- pristine Cu(100), S atom (in F3S, which has no bond to the surface; bonded to 3 F) of reacted SF6 (split into F3S (with no bond to the surface) and 3 × F (on Cu)), coverage 0.99 per nm²: RPBE ΔSCF on r2SCAN+rVV10 geometries (remark: its lab check passed, but had no case like this; other products may be lower; a charge-transfer final state, so the main line may lie higher) S 2p3/2 binding energy (referenced to the Fermi level, calibrated to one measured line) 168.33 eV
- clean p(2×2)-reconstructed Si0.5Ge0.5(100) surface with asymmetric dimers, S atom (in F3S; bonded to 3 F, and to Ge of the surface) of reacted SF6 (split into F3S (on Ge), F (on Ge) and 2 × F (on Si)), coverage 0.82 per nm²: HSE06 ΔSCF on r2SCAN+rVV10 geometries (remark: its lab check passed, but had no case like this; one random arrangement of the alloy; other products may be lower; less sure, as electrons probably drifted into a level that the hole pulls down) BE(S 2p3/2) relative to E_vac of the surface prior to adsorption (single-line experimental calibration) 171.38 eV
- clean h-La2O3(0001) surface, S atom (in C2H5S; bonded to C, and to 3 La of the surface) of reacted EtSH (split into C2H5S (on La) and H (on O)), coverage 0.83 per nm²: PBEsol ΔSCF on r2SCAN+rVV10 geometries (remark: its lab check passed, but had no case like this; other products may be lower; a little less sure, as it converged slowly) BE(S 2p3/2) relative to E_vac of the surface prior to adsorption (single-line experimental calibration) 165.88 eV
- Si(100)-(2×1) with every dimer capped by one OH and one H, the OH groups aligned on one side of the row, S atom (in Cl2S, which has no bond to the surface; bonded to 2 Cl) of reacted SOCl2 (split into Cl2S (with no bond to the surface) and O (on Si)), coverage 0.85 per nm²: PBEsol ΔSCF on r2SCAN+rVV10 geometries (remark: its lab check passed, but had no case like this; the surface is metastable, as it has a lower form; other products may be lower; less sure, as electrons probably drifted into a level that the hole pulls down; a charge-transfer final state, so the main line may lie higher) BE(S 2p3/2) relative to E_vac of the surface prior to adsorption (single-line experimental calibration) 168.71 eV